{"compound": "Cs2TmTe3O12", "space_group": "#166", "method": "r2SCAN", "remark": "4f levels left out", "computed total gap width in the non-metallic spin channel [eV]": 2.57}